Within HISS, fluorine interstitial (F_i) in a-In-Ga-Zn-O with In:Ga:Zn = 2:1:1 (fluoride site at q = -1, F–In bond lengths 2.11 and 2.30 Å, Fermi level at the CBM, referenced to ½F2) (remark: a learned potential made the glass; not checked against measurements; one site in one model; includes a lasting rearrangement of the glass) is found to have a formation energy in charge state -1 of -3.63 eV.
Within rev-vdW-DF2, CHCHCCHCHCHC_ads on rhodium (111) (remark: this method missed its lab check) is found to have a formation energy ΔEf with respect to gaseous CH4 and H2 of 6.17 eV.